Simulation summary

Task: estimate the rev-vdW-DF2 result for the neutral point defect V_O (next to 3 Mo) in WMoO4 in P-6m2 (in-plane strain: +2% biaxial, plane: (0001), cell size: 24 atoms, μi = μi(pure element)).
Answer: E_f 4.68 eV

Q: What does r2SCAN meta-GGA give for the point defect Cd_Al in Zr3Ta2AlC2 in P3m1 (sublattice concentration 1/4)?
A: The substitution energy E_sub is 0.97 eV.

Task: estimate the AM05 result for CsIBr in Cm.
Answer: CsBr2–CsI2 mixing energy (C2/m endmembers as reference) -4.874 meV/atom

Task: estimate the HSE12s result for HoSF in P4/nmm.
Answer: computed energy gap 2.09 eV

Task: estimate the DFT (PBEsol) result for the (001) surface of Sc5Co2 in C2/c (9.5 Å film).
Answer: average DOS within approximately ±0.2 eV of the Fermi level 1.078 states/eV per atom

Task: estimate the r2SCAN meta-GGA result for Mo substituting for Hf (site 4 of 4) in Hf4Ti3CN6 in R3m (25% Mo).
Answer: average DOS within approximately ±0.4 eV of the Fermi level 0.405 states/eV per atom

Task: estimate the SCAN+rVV10 result for an Ag2CdSiS4(100) slab in I-42m (11.0 Å thin film).
Answer: ionization potential 6.37 eV

Task: estimate the mBEEF result for the neutral point defect V_Rb in Rb2PtH6 in Fm-3m (36-atom supercell).
Answer: total magnetic moment per cell 0.999 μ_B and largest local magnetic moment (spin contribution) 0.047 μ_B

Q: What does PET-OMAD-S (machine-learned potential) give for an YPdAs(100) slab in Pnma (13.9 Å thin film)?
A: The surface energy γ is 1.27 J m⁻².

Task: estimate the rev-vdW-DF2 result for the neutral point defect V_S (next to 3 Sn) in Sn2PtS2Se4 in P3m1 (vs. pure elements, 36 atoms/cell) (remark: doubtful: it includes the strain energy of another functional's geometry).
Answer: E_f 1.42 eV

Q: What does r2SCAN meta-GGA give for a CoPd2(110) slab in Immm (10.9 Å thin film)?
A: The surface energy γ is 1.58 J m⁻².

Q: What does PET-OMat-S (machine-learned potential) give for the neutral point defect V_Ag (site 2 of 5) in Ag12Ga3Sn in P4/mmm (vs. pure elements, 32 atoms/cell)?
A: The E_f is 0.41 eV.